Computed values

| formula | space group | method | Ag 4d partial density of states at the Fermi level per eV per Ag atom | Zn 3d partial density of states at the Fermi level per eV per Zn atom | In 5s partial density of states at the Fermi level per eV per In atom | In 5p partial density of states at the Fermi level per eV per In atom |
|---|---|---|---|---|---|---|
| AgZn2In | Cm | r²SCAN | 0.043 | 0.006 | 0.082 | 0.43 |